## Ni3Au4 in I4/mmm, +2.4% uniaxial strain along [100]
DFT-PBEsol results
density of electronic states g(E) within roughly 0.2 eV on either side of the Fermi level: 0.949 states/eV per atom
spin polarization near the Fermi level: -37.17 %
largest atomic spin magnetic moment: 0.456 μ_B
strain-induced change in total energy: 0.586 meV atom⁻¹
axial stress under uniaxial loading (tensile positive): 0.781 GPa

## Ga5Mn2Ti in I4/mmm, No. 139
optB88-vdW results
density of electronic states g(E) within roughly 0.2 eV on either side of the Fermi level: 0.387 states/eV per atom
spin polarization near the Fermi level: -6.75 %
largest atomic spin magnetic moment: 2.638 μ_B

## GaIr in Pnma, No. 62
DFT-r2SCAN results
density of electronic states g(E) within roughly 0.2 eV on either side of the Fermi level: 0.466 states/eV per atom

## Mo2As3 in C2/m, No. 12, +2% uniaxial strain along [001]
DFT-PBEsol results
density of electronic states g(E) within roughly 0.2 eV on either side of the Fermi level: 0.406 states/eV per atom
strain-induced change in total energy: 3.650 meV atom⁻¹
axial stress under uniaxial loading (tensile positive): 3.427 GPa

## Ge3Si3C2 in Pmm2, -3.6% uniaxial strain along [001]
WC results
density of electronic states g(E) within roughly 0.2 eV on either side of the Fermi level: 0.036 states/eV per atom

## CuPdSb4 in P4/mmm, No. 123
DFT (LDA) results
density of electronic states g(E) within roughly 0.2 eV on either side of the Fermi level: 0.403 states/eV per atom

## NiCo4Si5 in P4/m, No. 83
DFT-r2SCAN results
density of electronic states g(E) within roughly 0.2 eV on either side of the Fermi level: 0.427 states/eV per atom
spin polarization near the Fermi level: -17.00 %
largest atomic spin magnetic moment: 0.419 μ_B

## Pd3PtMg2 in Cmmm, No. 65, +1.5% biaxial strain in the (001) plane
r2SCAN+SOC results
density of electronic states g(E) within roughly 0.2 eV on either side of the Fermi level: 0.411 states/eV per atom
strain-induced change in total energy: 2.155 meV atom⁻¹
avg. in-plane stress (+ = tension): 1.450 GPa

## HfSTe in Aem2, No. 39, +6.75% shear strain between [001] and [010]
v2-sregTM results
density of electronic states g(E) within roughly 0.2 eV on either side of the Fermi level: 0.209 states/eV per atom

## ScCu2Co in P4/mmm
DFT-r2SCAN results
density of electronic states g(E) within roughly 0.2 eV on either side of the Fermi level: 0.204 states/eV per atom
⟨v_F⟩: 4.013 10⁵ m/s

## Ta2ZrHfN4 in R3m, No. 160, on the lattice of HfZrV2N4
N12 results
density of electronic states g(E) within roughly 0.2 eV on either side of the Fermi level: 0.344 states/eV per atom

## Zr3MgN4 in Pm-3m, No. 221
WC results
density of electronic states g(E) within roughly 0.2 eV on either side of the Fermi level: 0.176 states/eV per atom

## InCu4Zn in F-43m, No. 216, on the lattice of MgCu4In
r2SCAN-L results
density of electronic states g(E) within roughly 0.2 eV on either side of the Fermi level: 0.423 states/eV per atom

## Al5Ni2Zr in I4/mmm, No. 139
DFT-r2SCAN results
density of electronic states g(E) within roughly 0.2 eV on either side of the Fermi level: 0.295 states/eV per atom

## TaSe2 in Fmm2, No. 42
r2SCAN-L results
density of electronic states g(E) within roughly 0.2 eV on either side of the Fermi level: 0.814 states/eV per atom
⟨v_F⟩: 2.552 10⁵ m/s

## TaS2 in R3m, No. 160, at 6 GPa
r2SCAN+D3(BJ) results
density of electronic states g(E) within roughly 0.2 eV on either side of the Fermi level: 0.711 states/eV per atom
⟨v_F⟩: 2.957 10⁵ m/s
Voigt–Reuss–Hill shear modulus: 51.88 GPa
E_Hill: 131.7 GPa
C11: 250.7 GPa
C12: 87.03 GPa

## RhV3Hf2 in R-3m, No. 166, +0.5% biaxial strain in the (0001) plane
OFR2 results
density of electronic states g(E) within roughly 0.2 eV on either side of the Fermi level: 0.597 states/eV per atom

## NbRh2Zn in Fm-3m
AM05 results
density of electronic states g(E) within roughly 0.2 eV on either side of the Fermi level: 0.794 states/eV per atom
⟨v_F⟩: 2.678 10⁵ m/s

## Ag2AuSe2 in C2/m, No. 12, on the lattice of AuAg2S2
DFT (LDA) results
density of electronic states g(E) within roughly 0.2 eV on either side of the Fermi level: 0.417 states/eV per atom

## Rh3W in Pm-3m, No. 221
rev-vdW-DF2 results
density of electronic states g(E) within roughly 0.2 eV on either side of the Fermi level: 0.771 states/eV per atom
⟨v_F⟩: 3.825 10⁵ m/s

## WTi4C2N3 in R3m, No. 160
DFT-PBEsol results
density of electronic states g(E) within roughly 0.2 eV on either side of the Fermi level: 0.406 states/eV per atom

## GaCoMoC in P-3m1, No. 164
DFT (LDA) results
density of electronic states g(E) within roughly 0.2 eV on either side of the Fermi level: 0.434 states/eV per atom

## TiNiGe in P4/nmm
DFT-PBEsol results
density of electronic states g(E) within roughly 0.2 eV on either side of the Fermi level: 0.494 states/eV per atom

## Cu7Ir in P4/mmm, No. 123, +3.6% shear strain between [100] and [001]
vdW-DF-C09 results
density of electronic states g(E) within roughly 0.2 eV on either side of the Fermi level: 0.458 states/eV per atom